{"compound": "unsupported 8-cation-layer ZrO2 (011) slab cleaved from the monoclinic P21/c phase", "system": "bare", "method": "LDA on r2SCAN+rVV10 geometries", "remark": "not checked against measurements", "γ_surf (mean of both faces) [J/m2]": 1.69, "energy measured from that of the bulk P21/c monoclinic structure [meV per cation]": 499.9, "absolute electrostatic potential energy difference between the vacuum regions on either side of the slab [eV]": 0.00}
{"compound": "unsupported 6-cation-layer Hf0.5Zr0.5O2 (001) slab cleaved from the monoclinic P21/c phase", "system": "Hf and Zr in alternate planes, with 1 × (O replaced by 2 F) on each face per 27 Å² cell", "method": "one-shot HSE06 on r2SCAN+rVV10 orbitals and geometries", "remark": "not checked against measurements", "γ_surf (mean of both faces, relative to the crystal and free HF and H2O at 0 K) [J/m2]": -0.06, "E_form referenced to monoclinic P21/c bulk and free molecular HF and H2O at 0 K [meV per cation]": -16.6, "ΔE_bulk of the parent phase relative to the m-phase (P21/c) [meV per cation]": 0.1, "reaction energy ΔEr of the pristine film with HF, releasing H2O, per O replaced by 2 F (negative if favourable) [eV]": -2.662, "ionisation energy change ΔIE from the bare film (bulk band-edge reference, two-face average) [eV]": 0.01}
{"compound": "freestanding HfO2 membrane with (001) faces and 6 cation layers, derived from the centrosymmetric Pbcn polymorph", "system": "indexed on a 4.9 × 5.7 × 5.2 Å cell, bare", "method": "r2SCAN on r2SCAN+rVV10 geometries", "remark": "not checked against measurements", "γ_surf (mean of both faces) [J/m2]": 1.80, "energy measured from that of the bulk P21/c monoclinic structure [meV per cation]": 615.2, "ΔE_bulk of the parent phase relative to the m-phase (P21/c) [meV per cation]": 92.7, "absolute electrostatic potential energy difference between the vacuum regions on either side of the slab [eV]": 0.00}